Simulation summary

compound & space group & method & result \\
\hline
CaCrIn5 & P4/mmm & r²SCAN & magnetisation 0.24 T; spin polarisation at Fermi level -2 % \\
BaW$_2$O$_6$ & C2/m & r²SCAN+U & magnetisation 0.17 T \\
Ca$_6$Pd$_2$Ga & Immm & r²SCAN & magnetisation 0.032 T; spin polarisation at Fermi level -33 % \\
TiPd$_3$Zn$_2$ & P4/mmm & r²SCAN & magnetisation 0.10 T; spin polarisation at Fermi level 26 % \\
La$_3$Fe$_2$O$_{10}$ & C2/m & r²SCAN+U & magnetisation 0.42 T; spin polarisation at Fermi level -100 % \\
PbInNpCl6 & P-31c & r²SCAN+U & magnetisation 0.15 T \\
La$_2$MgIn$_2$ & C2/m & r²SCAN & magnetisation 0.039 T; spin polarisation at Fermi level 7 % \\
Li$_2$PuO$_4$ & Pnma & r²SCAN+U & magnetisation 0.29 T \\